formula & method & remark & segregation energy from the same defect in bulk CoSi2 (negative if bound) [eV] \\
\hline
diffusion of the Si self-interstitial along the Σ3 (112)[1-10] symmetric tilt grain boundary in fluorite CoSi2 & r2SCAN & not checked against measurements; the defect's lowest form includes an antisite, and might come apart & -0.13 \\